First-principles data

- two-atom system of uncharged V and Se in free space, lowest electronic state found, spin-unrestricted: scalar-relativistic MP2 (remark: unlike r2SCAN's) net number of unpaired spins (1 Å apart) 1, net number of unpaired spins (1.5 Å apart) 1
- sinoite (disilicon dinitride oxide), Hᵢ, in its lowest form at each charge: DD-r2SCAN (remark: not checked against measurements) lowest principal value of the elastic dipole (positive if it expands the crystal) (charge +1, Fermi level at the valence band top) -5.0 eV, middle principal value of the elastic dipole (positive if it expands the crystal) (charge +1, Fermi level at the valence band top) -3.2 eV, highest principal value of the elastic dipole (positive if it expands the crystal) (charge +1, Fermi level at the valence band top) -2.1 eV
- amorphous Al₂O₃ with 7.2 F/nm², reaction Al* + 3 F* + 3 CH3OH(g) → Al vacancy + Al(OCH3)3(g) + 3 HF(g) at a top Al atom (originally bonded to 2 O and 2 F), 1.11 nm² cell: RPBE//r2SCAN+rVV10 (remark: r2SCAN+rVV10 missed its lab check on which materials etch; one patch of a glass that a learned potential made; the surface is metastable, as it has a lower form) overall reaction energy per atom removed 3.42 eV
- gas-phase dissociation nPrOH → CH3CH2CHOH + H, parent molecule: 1-propanol: B2GP-PLYP-D3(BJ)//ωB97X-D3(BJ) (remark: not checked against measurements) bond dissociation energy at 0 K 3.93 eV